Simulation summary

Compound  Symmetry  Theory  Magnetic moment [Bohr magnetons per atom]
CeCoSb2  P4/nmm  r²SCAN  0.10
monoclinic Co(AsF<sub>3</sub>)<sub>2</sub>(AsF<sub>6</sub>)<sub>2</sub>  No. 14  r2SCAN+U+rVV10  0.13
Rb3Cr2PuSe6  C2/m  r2SCAN+rVV10  0.92
KTl2VF6  P21/c  r2SCAN+U  0.20
trigonal KNiFeF<sub>6</sub>  No. 149  r2SCAN+U  0.33
orthorhombic Sr<sub>4</sub>Cu<sub>3</sub>Mn<sub>2</sub>O<sub>4</sub>Se<sub>4</sub>  No. 21  r²SCAN  0.00
monoclinic CaCoGe<sub>2</sub>O<sub>6</sub>  No. 15  r2SCAN+U  0.00
trigonal Cs<sub>2</sub>LiMnBr<sub>6</sub>  No. 164  r2SCAN+U+rVV10  0.40